Calculated properties

* ordered Ga0.75Al0.25N [#121], uniaxially strained by -1.5% along [001]: GFN1-xTB (tight binding) energy relative to the unstrained cell 0.883 meV/atom, uniaxial stress, positive in tension -1.471 GPa
* L12 Fe3Ga [Pm-3m], +2% biaxial strain in the (001) plane, other dimensions held: HSE lowest optical phonon at the zone centre (negative if imaginary) 174.5 cm⁻¹
* AgScSe2 [I-42d]: HISS calculated smallest direct gap 3.321 eV, hole mass (harmonic mean over directions) 1.619 m_e
* Cu-Ir-Ga compound Cu3Ir4Ga2 [#164]: r²SCAN lowest optical phonon at the zone centre (negative if imaginary) 76.12 cm⁻¹